Simulation summary

GaRu2Al [Fm-3m]
functional: PBEsol
remark: without LO-TO splitting
highest Γ-point phonon frequency: 323 cm-1

Sc4InN5 [C2/m]
functional: r2SCAN+D3(BJ)-ATM
remark: without LO-TO splitting
highest Γ-point phonon frequency: 615 cm-1

Ta2MoGa [Fm-3m], on the lattice of Ta2MoHg
functional: PET-MAD-S 1.6 (machine-learned potential)
remark: without LO-TO splitting
highest Γ-point phonon frequency: 175 cm-1

Ca3Cu8 [Im-3m]
functional: MACE-MPA-0 (machine-learned potential)
remark: without LO-TO splitting
highest Γ-point phonon frequency: 212 cm-1